Simulation summary

Ti impurity in a Σ7 [-111](321) symmetric tilt boundary of BCC Mo, Mo-site substitution, solute areal density 2.69 nm⁻²
functional: r²SCAN + Landauer transport
remark: this method missed its lab check on pure metals' clean boundaries; the solute hardly binds there; the solute's site lies off the boundary plane; may not be converged
excess specific resistance relative to the clean boundary: 0.103 fΩ m²
specific resistance: 0.870 fΩ m²
average reflection probability R: 50.9 %
Landauer–Büttiker conductance per unit area: 0.5849 ×10¹⁵ S/m²

Mn at the Σ7 (111) twist grain boundary in fcc Cu, Cu-site substitution, solute areal density 2.58 nm⁻²
functional: LDA + Landauer transport
remark: the same calculation in r2SCAN missed its lab check on pure metals' clean boundaries; the solute changed the boundary's structure; the functionals differ widely on the added resistance; what a magnetic solute adds depends strongly on the functional; may not be converged
excess specific resistance relative to the clean boundary: 0.115 fΩ m²
specific resistance: 0.218 fΩ m²
average reflection probability R: 19.6 %
Landauer–Büttiker conductance per unit area: 0.8974 ×10¹⁵ S/m²